Task: estimate the LAK on r2SCAN geometries result for an O atom (bonded to 2 In and 1 Ga; 2.42 Å from the defect) at interstitial H (charge -1; as H on metal; nearest metals In at 1.9 Å, In at 1.9 Å, Zn at 2.9 Å, Ga at 3.1 Å and Zn at 3.7 Å) in a-InGaZnO4 (cooling rate 270 K/ps) (remark: such values missed their lab check; a learned potential made the glass; usually not the lowest form at this charge).
Answer: quadrupole coupling C_Q of ¹⁷O 4.29 MHz